| Crystal | Symmetry | Case | Method | Remark | Isotropic hyperfine coupling constant of ¹⁷⁷Hf [MHz] | ¹⁷⁷Hf dipolar HFC A_dip (A∥ = A_iso + 2A_dip) [MHz] |
|---|---|---|---|---|---|---|
| polar orthorhombic hafnium oxide | Pca2_1 | pair made of the hydrogen interstitial and aluminum on the hafnium site, charge -1, spin 1/2, about C1 symmetry, nucleus: Hf with 7 O at 2.04 to 2.26 Å, 3.22 Å from the atom with the most spin | DD-PBE0 on HSE06 geometries | hardly checked against measurements for such a metal; this charge is never the stable one; the electron may be partly the host's own; the orbital term is left out, and may be large; the isotropic part lacks core polarization | 1.81 | 8.24 |